Calculated properties

LDA predicts that tetragonal ordered Zn0.5Cd0.5O [No. 123] has a volume of 11.2 Å³ per atom.

PBE predicts that the (010) monoclinic ordered Sc0.5In0.5N surface [No. 12] (6.5 Å thick film) has a surface energy of 1.85 J/m².

PBEsol gives tin-site bismuth in rhombohedral PbSnSSe [No. 160] (sublattice concentration 1/7) a substitution energy of 0.64 eV.

r2SCAN predicts that an ultrathin sheet of ordered Sb2Se1.5S1.5 (remark: doubtful) has an electron affinity of 4.68 eV.

PBE predicts that rhombohedral MgAl [No. 166] has a volume of 19.5 Å³ per atom.

optB88-vdW predicts that the (11-20) trigonal HfOTe surface [No. 156] (3.5 Å thick film) (remark: doubtful: it includes the strain energy of another functional's geometry) has a surface energy of 0.34 J/m².

PBEsol gives orthorhombic ordered Sn0.5Si0.25Ge0.25O2 [No. 71] a density of 6.235 g/cm³, a mean distance to the nearest neighbour of 1.863 Å, a lattice constant a of 6.011 Å, a lattice constant b of 6.366 Å, a lattice constant c of 6.488 Å and a mean distance from Ge to its 6 nearest neighbours of 1.923 Å.

PBEsol predicts that orthorhombic ordered Ba1.5Ca1.5Hg2 [No. 38] has a density of 6.304 g/cm³, a mean distance to the nearest neighbour of 3.296 Å, a lattice constant a of 4.386 Å, a lattice constant b of 12.49 Å, a lattice constant c of 12.83 Å and a mean distance from Ba to its 6 nearest neighbours of 3.492 Å.